First-principles data

According to r2SCAN on r2SCAN+rVV10 geometries, a surface In atom (bonded to 4 O, and to O of the adsorbate; 1.2 Å below the adsorbate-free surface's top heavy atom) beside reacted hexafluoroacetylacetone (enol) (split into C5HF6O2 (on In and Zn) and H (on O)) on bare non-crystalline InGaZnO4 (surface coverage 0.86 nm⁻²) (remark: one small patch, and a learned potential made the glass; other products may be lower) has a ground-state Bader charge of In of 1.90 e and a net Bader charge of the core-ionized indium atom, core-hole charge included of 2.34 e. According to r²SCAN, In-site Pb in bixbyite indium oxide (charge +1, on the In site with 6 O at 2.13 to 2.23 Å, atom: In with 6 O at 2.11 to 2.26 Å, 3.4 Å from the defect) has a ground-state Bader charge of In of 1.93 e and a Δq_Bader(In) relative to the pristine bulk of 0.00 e. According to r²SCAN, In substituting for Cd at the (111) coherent twin boundary in cadmium telluride (CdTe) (space group F-43m, #216) (rotational twin, charge state +1) has a net atomic charge of In from Bader analysis, site nearest the fault plane of 0.87 e, a nearest-neighbor distance of In on the site nearest the fault plane of 2.83 Å, a Bader charge of In far from the fault of 0.86 e and a dNN(In) far from the fault of 2.829 Å. At the r2SCAN on r2SCAN+rVV10 geometries level, an In atom (in C6H19HfInN3O2; bonded to 2 O and N, and to 2 O of the surface) of the adsorbed product of the step In-O-H* + Hf(NMe2)4 → In-O-Hf(NMe2)3* + HNMe2 (earlier: InMe3 binds at O-H and loses Me as CH4, then H2O replaces the grafted group's Me with OH, releasing CH4 (twice)) on α-cristobalite SiO2(101) with 4.9 single silanols per nm² (coverage 0.61 per nm²) (remark: the product may have lower forms) shows a ground-state Bader charge of In of 1.87 e, a net Bader charge of the core-ionized indium atom, core-hole charge included of 2.29 e and a gain in QTAIM electron population of the adsorbate due to the core hole (exaggerates the charge transfer) of 0.20. At the rev-vdW-DF2 level, one In atom on free-standing monolayer 1H-TaS2 with one Ta vacancy (where it lands) shows an atoms-in-molecules (AIM) charge on In of 0.70 e, a Hirshfeld atomic spin moment, In of 0.00 Bohr magnetons, a total magnetic moment of 0 Bohr magnetons and a minimum In–S distance of 2.61 Å. At the r2SCAN on r2SCAN+rVV10 geometries level, an In atom (in CH3In; bonded to C, and to 3 Co of the surface) of reacted InMe3 (split into CH3In (on Co) and 2 × CH3 (on Co)) on pristine Co(0001) (surface coverage 1.19 nm⁻²) (remark: other products may be lower) shows a ground-state Bader charge of In of 0.64 e, a net Bader charge of the core-ionized indium atom, core-hole charge included of 0.53 e and a gain in QTAIM electron population of the adsorbate due to the core hole (exaggerates the charge transfer) of 1.10. At the r2SCAN+rVV10 level, one In atom on free-standing graphene with a four-atom hole (one C and its three neighbours) whose 6 rim atoms each carry one H (where it lands) shows an atoms-in-molecules (AIM) charge on In of 0.62 e, a Hirshfeld atomic spin moment, In of 0.01 Bohr magnetons, a total magnetic moment of 1 Bohr magnetons and a minimum In–C distance of 2.65 Å. At the r2SCAN (VASP) level, a substitutional indium atom occupying the germanium site at the (0001) stacking fault of type I3 (T2) in germanium (Ge) (space group P63/mmc, #194) (defect charge of -1) shows a net atomic charge of In from Bader analysis, site nearest the fault plane of 0.4 e, a minimum In–Ge separation for the site nearest the fault plane of 2.556 Å, an off-center displacement of In at the site closest to the fault plane of 0.02 Å, a Bader charge of In far from the fault of 0.4 e, a minimum In–Ge distance far from the fault plane of 2.560 Å and an off-center displacement of In far from the fault of 0.01 Å. At the r²SCAN level, a missing P atom in indium phosphide (InP) (defect charge of +3) shows a q_Bader(In) averaged over 4 atoms 3.1 Å from the defect center of 0.76 e and a q_Bader(P) averaged over 12 atoms 4.2 Å from the defect center of -0.80 e. At the r²SCAN level, substitutional In on the Si site at a stacking fault on the (110) plane in tungsten disilicide (WSi2) (space group I4/mmm, #139) (fault vector 1/4[1-11]) shows a net atomic charge of In from Bader analysis, site nearest the fault plane of 0.30 e, a nearest-neighbor distance of In on the site nearest the fault plane of 2.647 Å, a Bader charge of In far from the fault of 0.29 e, a dNN(In) far from the fault of 2.635 Å and a relaxation volume at a bulk-like site far from the fault plane of 9.2 Å^3. At the r2SCAN on r2SCAN+rVV10 geometries level, an In atom (in C2H6In; bonded to 2 C, and to Cl of the surface) of reacted InMe3 (split into C2H6ClIn (with Cl from the slab, with no bond to the surface) and CH3 (on Si)) on 2×1-reconstructed Si(100) slab with both atoms of every dimer singly Cl-terminated (surface coverage 0.85 nm⁻²) (remark: other products may be lower) shows a ground-state Bader charge of In of 1.28 e, a net Bader charge of the core-ionized indium atom, core-hole charge included of 1.66 e and a gain in QTAIM electron population of the adsorbate due to the core hole (exaggerates the charge transfer) of 0.27. According to r²SCAN, (10-10) cleavage through a layer of substitutional In on Al sites in aluminum nitride (AlN) (space group P63mc, #186) (wurtzite phase, In areal density 1.62 nm⁻² (1 per 4 in-plane primitive cells), neutral supercell, cleavage plane between atomic layers separated by 1.79 Å, mixed Al/N termination on each side, In on the relaxed cleavage surface) has a partial charge on indium from Bader analysis of 1.45 e, a minimum In-N distance of 2.031 Å and an In height above the topmost host atom of 0.07 Å.